Calculated properties

| Crystal | Space group | Case | Functional | Volume [Å³ per atom] |
|---|---|---|---|---|
| hexagonal scandium tantalum carbide (ScTaC2) | P63/mmc | -0.5% biaxial strain in the (11-20) plane | PET-OMat-S (machine-learned potential) | 11.8 |